Calculated properties

According to HSE06 on r²SCAN geometries, 4H-SiC:S (P63mc, [S] = 3.0×10²¹ cm⁻³, 6.25% of Si sites) (periodic array of neutral dopants, site beside 4 C (quasi-cubic), at the undoped r2SCAN lattice, site symmetry m, no spin-orbit coupling) (remark: not checked against measurements) has a fourth-lowest split CBM level, shift on doping of 0.228 eV and a relative spectral weight of the fourth-lowest level of the split CB edge of 13 %.
According to HSE06 on r²SCAN geometries, an O atom (bonded to 3 Zn; to 1 Ga and 3 Zn without the defect; 1.56 Å from the defect) at interstitial H (charge +1; as a hydroxyl; nearest metals Zn at 2.4 Å, Zn at 2.5 Å, Zn at 2.5 Å, Zn at 2.6 Å and Zn at 2.8 Å) in non-crystalline Ga-Zn oxide of metal composition Ga:Zn = 1:5 (remark: such values missed their lab check; a learned potential made the glass; includes a lasting rearrangement of the glass) has a C_Q (e²qQ/h) of ¹⁷O of 3.69 MHz.
At the r²SCAN+rVV10 level, the reaction Si-O + HCl → Si-Cl + H-O of one molecule with one Si-O bond in amorphous MgSiO3 (at one 1.55 Å bond picked for a low transition state, with the attacked Si bonded to 4 O, and the leaving O to 1 Si and 1 Mg at an angle of 151° to the bond, in the product) (remark: a learned potential made the glass; other bonds change too; the molecule falls apart with no barrier; the attacked bond doesn't fully break) shows a Si–O distance (attacked atom to leaving atom) of 1.68 Å, a distance of the molecule's chlorine atom from the attacked silicon atom of 2.26 Å, a distance between the Cl of the molecule and the transferred H of 3.57 Å and a distance d(O–H) between the leaving and transferred atoms of 0.98 Å.
According to HSE06 hybrid DFT, a pair made of Ga-site Ca and Ga-site In in β-gallium sesquioxide [C2/m, no. 12] (charge +1, spin 1, on the Ga site with 6 O at a mean 2.00 Å and the Ga site with 6 O at a mean 2.00 Å, about C1 symmetry, nucleus: Ga with 4 O at 1.80 to 1.91 Å, 1.91 Å from the atom with the most spin) (remark: the isotropic part lacks core polarization) has an A_iso(⁶⁹Ga) of -37.8 MHz and a b(⁶⁹Ga) (axial hf term, A∥ = a + 2b) of 0.94 MHz.
According to LAK on r²SCAN geometries, an O atom (bonded to 2 In and 2 Zn at 1.91 to 2.26 Å) in non-crystalline In-Zn oxide of metal composition In:Zn = 2:1 (defect-free, quenched sample 5) (remark: such values missed their lab check; a learned potential made the glass) has a C_Q (e²qQ/h) of ¹⁷O of -1.92 MHz.
According to TASK, a Ge dangling bond (backed by two Ge and one O) with added O near the interface of GeO2 on Ge(001) (0.8 Å into the Ge from interface 1) (remark: one site in one model; shallow levels aren't counted; a lower structure may be missing; the passivant also bonds to other atoms; its depth differs with its charge) has a single stable charge state over the full range of E_F in the Ge gap of -1 e.
According to r2SCAN meta-GGA, N-site Ni in tetragonal ditungsten nitride [I41/amd, no. 141] (remark: not checked against measurements; the host's order may not be its lowest; the ideal crystal is unstable in this method) has a solution energy of Ni relative to bulk Ni and N2 of 4.01 eV.
According to ωB97M-V/SMD//B3LYP-D4, the second intermediate that forms as the H2PO4⁻ ion splits the Si–N bond of an aqueous Si(NH2)(OH)2-NHSiH3 cluster used to model Si3N4 (3 further explicit waters, etchant at 1 mol/L, associative path; at this point: adduct) has a bond order (Wiberg) of the Si–N linkage to the departing fragment of 0.43, an IAO-derived charge of the silicon center of 1.85 e and a charge of the departing N atom in the intrinsic atomic orbital basis of -0.95 e.
At the RPBE level, an As dangling bond (backed by two Ga) near the interface of Al2O3 on As-terminated GaAs(001) (0.7 Å into the GaAs from interface 1, the upper As-terminated (001) face of GaAs against Al2O3, total charge 0, reaction: among the atoms of As-H + H2O, a step that breaks As-H and O-H and forms As-As, Al-O and H-H) (remark: one path at one site in one model; not checked against measurements) shows a ΔE = E_final − E_initial of -0.79 eV.
At the r²SCAN+rVV10 level, Mg-Si co-doped wurtzite GaN with 8.33% Mg and 8.33% Si on the cation sites ((0001) film at +2% biaxial strain, one quasi-random Ga40Mg4Si4N48 cell, uniform polarization reversal through the layered hexagonal structure) shows a mean anion–cation relative displacement of 1.205 Å and an average dynamical charge per anion along the switching path of -3.05 e.
According to r²SCAN+rVV10 on rescaled r²SCAN geometries, interstitial Ar in TiAlN2 [I41/amd] (Ar takes a site of N and pushes that atom out, under 1 bar of Ar, if no compound forms) (remark: not checked against measurements; the small cell strains the interstitial, raising its energy) has a log10 of the equilibrium concentration of dissolved Ar in atoms per host atom at 100 °C of -198.6, a log10 of the equilibrium concentration of dissolved Ar in atoms per host atom at 400 °C of -113.3 and a log10 of the equilibrium concentration of dissolved Ar in atoms per host atom at 800 °C of -73.7.
At the DFT (PBEsol) level, a 5-atom Sn cluster on Si(100)-(2×1), with one H on each dimer atom (unreacted with the surface) (remark: the same calculation in r2SCAN+rVV10 missed its lab check; rests on an intact structure that is metastable against reacting with the surface; the flat form isn't level) shows a heaped or upright minus flat-lying energy difference of -1.18 eV.
According to r²SCAN on HSE06 geometries, Al on Mg's site next to Sc on Mg's site in MgO [Fm-3m] (charge +1, spin 1/2, about C2v symmetry, nucleus: O with 5 Mg at 2.03 to 2.12 Å and 1 Sc at 2.20 Å, 2.2 Å from the atom with the most spin, mean of 2 alike) (remark: in a test radical the isotropic part was over 25% off the all-electron value) has an a_iso(¹⁷O) of -21.0 MHz and an anisotropic ¹⁷O hyperfine coupling constant b (A∥ = a + 2b) of -4.03 MHz.
At the r2SCAN meta-GGA level, a Ga atom (bonded to 4 O; 3.70 Å from the defect) at an O vacancy (charge +2; the missing O was bonded to 2 In and 1 Ga; nearest metals In at 2.3 Å, In at 2.3 Å, Ga at 3.2 Å, Ga at 3.3 Å and Ga at 3.3 Å) in a-InGaZnO (In:Ga:Zn = 1:1:2) (remark: not checked against measurements; a learned potential made the glass; includes a lasting rearrangement of the glass; without the cell's charged background, about 0.2 eV higher per unit of positive charge; with the core hole its sign may differ) shows an initial-state Ga 1s core-level binding energy shift relative to the Ga average in the defect-free film of 0.44 eV and an initial-state ΔBE(Ga 1s) vs. the same atom without the defect of 0.08 eV.
At the HSE06 on r²SCAN+rVV10 geometries level, a 6-layer stack of BN in Ab Ca Ab Bc Ca Ab stacking (sites lettered from the bottom, anions in capitals) (remark: not checked against measurements) shows a layer-projected weight of the valence band maximum (VBM) on layer 6 from the bottom of 0.00 %, a CBM at M vs. vacuum (top surface) of -0.874 eV, a proportion of the conduction-band-edge state localised in layer 1 from the bottom of 0.00 %, a proportion of the conduction-band-edge state localised in layer 2 from the bottom of 2 %, a proportion of the conduction-band-edge state localised in layer 3 from the bottom of 9 % and a proportion of the conduction-band-edge state localised in layer 4 from the bottom of 24 %.
At the r²SCAN+rVV10 level, a single O adatom on bare CoSi2(111), ending in a Si-Co-Si trilayer shows a distance to the closest Si atom at the transition state for the easiest surface hop of 1.59 Å, an adatom height at the transition state of the easiest hop, relative to the clean surface's outermost atom of 1.00 Å, a Bader charge in the transition state (TS) of the easiest hop of -1.36 e and an absolute Hirshfeld spin moment of the adatom at the saddle point of the easiest hop of 0.00 Bohr magnetons.